Computed values

When Ga substituting for Cd (site 5 of 6) in Cd6Se5Te [Pm] (1 in 12) is calculated with r2SCAN, the a-axis length is 7.601 Å, the b-axis length is 4.399 Å, the lattice constant c is 10.69 Å, the average bond length at the dopant site (4 nearest neighbors) is 2.537 Å and the lattice volume change on a per-atom basis is -0.374 %.
When UCoO4 [Imma] is calculated with PBEsol+SOC, the largest single-site spin moment (m_max) is 2.426 μB and the largest single-atom μ_orb (magnitude) is 0.171 μB.
We ran HSE12s on a neutral palladium vacancy defect (Vac_{Pd}) (site 3 of 3) in Pd3NiSe6 [R3] (simulation box of 30 atoms) and found that its near-Fermi-level density of states (DOS, window half-width ≈ 0.4 eV) is 0.419 states/eV per atom.
We ran PET-OMat-S (machine-learned potential) on a tungsten dopant on a niobium site (W_{Nb}) in L12 NbRu3 (substituted fraction x = 1/8) and found that its energy of substitution is 0.24 eV.